{"compound": "In-Zn-O in the amorphous phase (In:Zn at. ratio 1:1)", "system": "O atom (bonded to 2 In and 2 Zn at 1.92 to 2.49 Å), melt-quench model no. 3, without defects", "method": "HSE06 on r2SCAN geometries", "remark": "such values missed their lab check; a learned potential made the glass", "¹⁷O quadrupole coupling C_Q (eQV_zz/h) [MHz]": 1.62}